First-principles data

IrCo4Ag3 (P3m1, no. 156) / SevenNet-l3i5 (machine-learned potential) (remark: without LO-TO splitting) / highest zone-center phonon: 304 cm⁻¹
Tl5F3Br2 (C2/m, no. 12) / PET-MAD-S 1.6 (machine-learned potential) (remark: without LO-TO splitting) / highest zone-center phonon: 242 cm⁻¹
Fe5GaAl4 (P4/mmm, no. 123) / DFT-PBEsol (remark: without LO-TO splitting) / highest zone-center phonon: 354 cm⁻¹
FeNi2 (I41/amd, no. 141) / EAM (force field) (remark: without LO-TO splitting) / highest zone-center phonon: 449 cm⁻¹
MnFe6Ge6 (P6/mmm, no. 191) / MACE-MPA-0 (machine-learned potential) (remark: without LO-TO splitting) / highest zone-center phonon: 321 cm⁻¹
Th2NBiO (I-4m2, no. 119) / MACE-MPA-0 (machine-learned potential) (remark: without LO-TO splitting) / highest zone-center phonon: 419 cm⁻¹
TiFeSi (Pnma, no. 62) / DFT-PBEsol (remark: without LO-TO splitting) / highest zone-center phonon: 470 cm⁻¹
IrRhIn2 (Fm-3m) / DFT-PBEsol (remark: without LO-TO splitting) / highest zone-center phonon: 173 cm⁻¹
La2PbI2 (P-3m1, no. 164) / SevenNet-l3i5+D3(BJ) (machine-learned potential) (remark: without LO-TO splitting) / highest zone-center phonon: 127 cm⁻¹
Hf6CuAs2 (P-62m, no. 189) / PET-OMat-S (machine-learned potential) (remark: without LO-TO splitting) / highest zone-center phonon: 236 cm⁻¹
CaGa2Sn (Pnma) / DFT-PBEsol (remark: without LO-TO splitting) / highest zone-center phonon: 231 cm⁻¹
Ti3NSe (Cmcm, no. 63) / DFT-PBEsol (remark: without LO-TO splitting) / highest zone-center phonon: 645 cm⁻¹